First-principles data

| compound | space group | system | functional | remark | net magnetic moment μ [μB per atom] |
|---|---|---|---|---|---|
| Cu2Ni3Co(100) surface | Pmn21, orthorhombic | 4.9 Å slab | HSE06 | - | 0.78 |
| Co6BGe2 | P-62m, hexagonal | - | PBEsol+SOC | - | 0.58 |
| TaAlTiNaO6 | R3, rhombohedral | - | N12 | - | 0.10 |
| GaPdEr | Pnma, orthorhombic | - | PBEsol | - | 0.85 |
| CrBaS3(10-10) surface | P63/mmc, hexagonal | 5.7 Å slab | HSE06 | - | 0.40 |
| Co2PtPd | P4/mmm | - | vdW-DF2 | - | 1.07 |
| CoCu2Sr2O2S2(100) surface | I4/mmm, tetragonal | 5.7 Å slab | HSE06 | - | 0.33 |
| NiPt2W | - | slab model of the (100) surface, thickness ≈ 10 Å, indexed as {110} in the underlying tetragonal cell, Mn substituted for the outermost Ni | PBEsol | - | 0.35 |
| CdCoOS | P4/nmm | - | PBEsol | - | 0.22 |
| Ni2Ba6S7O | C2, monoclinic | - | HSE06 | - | 0.25 |
| Ni3Co2 | I4/mmm, tetragonal | - | r2SCAN | - | 1.16 |
| ZrNb4Mn5 | P4/mmm | (110) surface, 4.3 Å film | PBEsol | - | 0.56 |
| Fe6InGaB | P-6 | - | r2SCAN | - | 1.69 |
| Mn3Pt | Pm-3m | (311) surface, 6.5 Å film | r2SCAN | - | 3.26 |
| Ru2MnAs | Fm-3m, cubic | - | TM | - | 0.99 |
| CoMnTe2 | P-4m2, tetragonal | 2D form, 2 layers thick | r2SCAN+rVV10 | - | 1.47 |
| EuCu2Ge2 | Fmmm | - | PBEsol | - | 1.34 |
| CoMg2As2O8 | P-1, triclinic | - | HSE06 | - | 0.23 |
| Pt3Co3Re2MnV3 | P-1, triclinic | - | r2SCAN | doubtful | 0.41 |
| MnZrGe2(101) surface | P4/nmm, tetragonal | 10.4 Å slab | HSE06 | - | 0.97 |
| VK2Br6(001) surface | C2/m, monoclinic | 5.9 Å slab | r2SCAN | - | 0.11 |
| RuPdF6(10-10) surface | R-3, rhombohedral | 5.8 Å slab | r2SCAN | - | 0.25 |
| IrF4 | Fdd2, orthorhombic | - | LDA | doubtful: the smearing may have much effect on the result | 0.15 |
| CuPt2Co(110) surface | P4/mmm, tetragonal | 7.6 Å slab | r2SCAN | - | 0.70 |
| Hf4Zr4Ir4CoNi3 | P-43m | - | HSE12s | - | 0.06 |
| Zn5Ir2La5 | - | slab model of the (100) surface, approximately 12 Å thick, indexed in the ordered unit cell, with Nd on the outermost La sites | PBEsol | - | 0.34 |
| Zn2CoSc3(110) surface | P4/mmm, tetragonal | 9.0 Å slab | BEEF-vdW | - | 0.01 |
| Cr3NAs | I4/mcm | (100) surface, 5.3 Å film | PBEsol | doubtful: the cells may be in different spin or electronic states, so their differences needn't come from the stated change | 0.73 |
| ZnGdPO | R-3m, rhombohedral | - | EV93 | - | 1.75 |
| GaCo3Ti2(10-10) surface | P-3m1, trigonal | 7.1 Å slab | r2SCAN | doubtful | 0.39 |
| Al4Ni2RhIr | - | slab model of the (11-20) surface, roughly 8 Å in thickness, a {110} face of the cubic parent, outermost aluminum substituted with cobalt | N12 | - | 0.50 |
| RhIr2Fe | I4/mmm, tetragonal | - | r2SCAN+rVV10 | - | 0.87 |